Simulation summary

| Compound | Space group | Case | Theory | Remark | Result |
|---|---|---|---|---|---|
| L12 Ag$_3$Mg | Pm$\bar{3}$m | - | RPBE | - | average electron speed at the Fermi level 13.10 10⁵ m/s |
| Ag | Fm-3m | - | LDA | - | average electron speed at the Fermi level 14.11 10⁵ m/s |
| CrB-type CaSi | Cmcm | - | r2SCAN | doubtful | average electron speed at the Fermi level 3.572 10⁵ m/s |
| L12 PdCu3 | Pm-3m | - | vdW-DF-cx | doubtful | average electron speed at the Fermi level 6.599 10⁵ m/s |
| NbZrN$_2$ | P$\bar{6}$m2 | - | PBE | doubtful | average electron speed at the Fermi level 4.194 10⁵ m/s |
| CsAu$_2$ | P6/mmm | - | RPBE | doubtful | average electron speed at the Fermi level 9.466 10⁵ m/s |
| RhAl$_3$ | Pm$\bar{3}$m | - | optB88-vdW | doubtful | average electron speed at the Fermi level 5.834 10⁵ m/s |
| VSi$_3$ | I4/mmm | - | LDA | doubtful | average electron speed at the Fermi level 3.239 10⁵ m/s |
| antimony monoiodide (SbI) | P6$_3$/mmc | - | LDA | doubtful | average electron speed at the Fermi level 7.549 10⁵ m/s |
| B2 cobalt aluminide | - | +0.75% [110] uniaxial strain | PBE | doubtful | average electron speed at the Fermi level 2.814 10⁵ m/s |
| ScPt | Pm$\bar{3}$m | in the ScCu lattice | rVV10 | doubtful | average electron speed at the Fermi level 6.764 10⁵ m/s |
| L12 Ag$_3$In | - | (001) plane strained biaxially by -0.5% | PBEsol+D3(BJ) | - | average electron speed at the Fermi level 12.48 10⁵ m/s |
| Ni3Si | Pm-3m | +1.6% uniaxial strain along [111] | LDA | - | average electron speed at the Fermi level 1.690 10⁵ m/s; energy relative to the unstrained structure 3.037 meV atom⁻¹; uniaxial tensile stress (negative in compression) 5.877 GPa |
| barium monogermanide (BaGe) | Cmcm | - | PW91 | doubtful | average electron speed at the Fermi level 3.136 10⁵ m/s |
| TiTaAl$_2$ | P4/mmm | - | LAK | doubtful | average electron speed at the Fermi level 4.180 10⁵ m/s |
| InGaNAs | R3m | - | r2SCAN | doubtful | average electron speed at the Fermi level 3.586 10⁵ m/s |
| Ti | P6/mmm | at 6 GPa | PBE | - | average electron speed at the Fermi level 2.500 10⁵ m/s |
| AgSn$_3$ | P$\bar{6}$m2 | - | PBEsol | doubtful | average electron speed at the Fermi level 9.978 10⁵ m/s |
| WMo3 | P4/mmm | - | r2SCAN | - | average electron speed at the Fermi level 4.942 10⁵ m/s |
| Ag$_2$CuAl | I$\bar{4}$m2 | - | PBE | doubtful | average electron speed at the Fermi level 10.13 10⁵ m/s |
| B2 ZrOs | - | - | PBE | doubtful | average electron speed at the Fermi level 9.100 10⁵ m/s |
| hcp rhenium | P6$_3$/mmc | (0001) plane strained biaxially by -2.4% | r2SCAN | doubtful | average electron speed at the Fermi level 6.039 10⁵ m/s |
| AuAg$_2$Sb | P3m1 | - | SCAN | doubtful | average electron speed at the Fermi level 11.21 10⁵ m/s |
| hcp lanthanum | - | - | optB88-vdW | - | average electron speed at the Fermi level 3.584 10⁵ m/s |
| AuCu3-type YIn3 | Pm-3m | -4.5% biaxial strain in the (001) plane | r2SCAN | doubtful | average electron speed at the Fermi level 6.712 10⁵ m/s |
| γ-CuTi-type TiAg | - | (001) plane strained biaxially by -1.5% | revPBE | doubtful | average electron speed at the Fermi level 2.530 10⁵ m/s; energy relative to the unstrained structure 3.055 meV atom⁻¹ |
| epsilon-TiH2 | I4/mmm | at 9 GPa | r²SCAN+rVV10 | doubtful | average electron speed at the Fermi level 3.087 10⁵ m/s |
| L12 AuAg$_3$ | Pm$\bar{3}$m | - | PBEsol | doubtful | average electron speed at the Fermi level 10.72 10⁵ m/s |
| IrCuAl$_2$ | P$\bar{6}$m2 | in the AgCuAl$_2$ lattice | LDA | doubtful | average electron speed at the Fermi level 5.023 10⁵ m/s |
| TaGa$_3$ | I4/mmm | (001) plane strained biaxially by +1.2% | PBE | doubtful | average electron speed at the Fermi level 3.659 10⁵ m/s |
| NiCu | I4$_1$/amd | - | r2SCAN | - | average electron speed at the Fermi level 2.130 10⁵ m/s |
| TaGe | P6$_3$/mmc | - | LDA | doubtful | average electron speed at the Fermi level 3.804 10⁵ m/s |